complex of one oxygen vacancy and 2 hydrogen atoms near the a-SiO2/a-InGaZnO4 interface, in the amorphous SiO2, 5.6 Å away from interface 1 by HISS (remark: one site in one model; the passivant doesn't stay bonded at the defect; includes a wider rearrangement of the stack; an unsure charge correction; not checked against measurements) → energy required to remove 2 H as free atoms, with E_F at the VBM of amorphous InGaZnO4 11.90 eV, total energy gain from adding 2 free H atoms, with the Fermi level in the middle of the gap of amorphous InGaZnO4 8.35 eV